First-principles data

Formula; Case; Method; Remark; ZPE contribution to the overall reaction energy, from the separated reactants to the product [eV]
hydrogen-passivated (2×1) reconstruction of the silicon (001) surface, outside the reaction site; "reaction BH3(g) → BH2* + H* (dissociative adsorption; BH2 goes to the Ge atom and H to the Si atom) at the two atoms of one dimer (bare Si and bare Ge), in-plane supercell area 2.36 nm²"; r2SCAN+rVV10; other bonds change too; 0.08